Task: estimate the r2SCAN+rVV10 result for KRaAsS4 (space group P21/m).
Answer: occupied S 3p band centre relative to the VBM -1.64 eV